Simulation summary

amorphous SiO2 with 4.1 OH per nm², chlorotrimethylsilane adsorbed, 1.45 nm² cell; transition-state theory on rev-vdW-DF2//r2SCAN+rVV10 (remark: not checked against measurements; one patch of a glass that a learned potential made; the slab has a lower form); Arrhenius activation energy of molecular desorption (250 °C) 0.71 eV; log10 of the rate constant of molecular desorption in s⁻¹ (150 °C) 7.8; log10 of the rate constant of molecular desorption in s⁻¹ (250 °C) 9.4; log10 of the rate constant of molecular desorption in s⁻¹ (350 °C) 10.5; log10 of the rate constant of molecular desorption in s⁻¹ (450 °C) 11.2
(0001) surface of β-Si3N4 with 6.0 OH and 6.0 NH groups per square nanometre, MoCl5 adsorbed, 1.50 nm² cell; transition-state theory on rev-vdW-DF2//r2SCAN+rVV10 (remark: not checked against measurements; includes a surface proton's move; the slab has a lower form); Arrhenius activation energy of molecular desorption (250 °C) 1.25 eV; log10 of the rate constant of molecular desorption in s⁻¹ (150 °C) 3.0; log10 of the rate constant of molecular desorption in s⁻¹ (250 °C) 5.9; log10 of the rate constant of molecular desorption in s⁻¹ (350 °C) 7.8; log10 of the rate constant of molecular desorption in s⁻¹ (450 °C) 9.2
non-crystalline Al2O3 with 7.2 surface OH groups per square nanometer, dimethylbis(methylcyclopentadienyl)hafnium adsorbed, 2.22 nm² cell; transition-state theory on rev-vdW-DF2//r2SCAN+rVV10 (remark: not checked against measurements; includes a surface proton's move; one patch of a glass that a learned potential made; the slab has a lower form); Arrhenius activation energy of molecular desorption (250 °C) 0.81 eV; log10 of the rate constant of molecular desorption in s⁻¹ (150 °C) 8.3; log10 of the rate constant of molecular desorption in s⁻¹ (250 °C) 10.2; log10 of the rate constant of molecular desorption in s⁻¹ (350 °C) 11.4; log10 of the rate constant of molecular desorption in s⁻¹ (450 °C) 12.3
clean W(110) surface, bis(ethylcyclopentadienyl)ruthenium adsorbed on a full inhibitor layer of butanethiol (bound by BuSH → C4H9* + S* + ½ H2; 2.7 per nm²), 1.48 nm² cell; transition-state theory on r2SCAN+rVV10 (remark: not checked against measurements; with estimated vibrations); Arrhenius activation energy of molecular desorption (250 °C) 0.81 eV; log10 of the prefactor of molecular desorption in s⁻¹ (250 °C) 18.2; log10 of the rate constant of molecular desorption in s⁻¹ (150 °C) 8.6; log10 of the rate constant of molecular desorption in s⁻¹ (250 °C) 10.5; log10 of the rate constant of molecular desorption in s⁻¹ (350 °C) 11.7
bare Ru(10-10), (dimethylamino)trimethylsilane adsorbed, 0.92 nm² cell; transition-state theory on rev-vdW-DF2//r2SCAN+rVV10 (remark: this method missed its lab check on desorption; its electronic state is in doubt; r2SCAN+rVV10's magnetism here may be an artefact); Arrhenius activation energy of molecular desorption (250 °C) 1.54 eV; log10 of the rate constant of molecular desorption in s⁻¹ (150 °C) 0.7; log10 of the rate constant of molecular desorption in s⁻¹ (250 °C) 4.2; log10 of the rate constant of molecular desorption in s⁻¹ (350 °C) 6.6; log10 of the rate constant of molecular desorption in s⁻¹ (450 °C) 8.3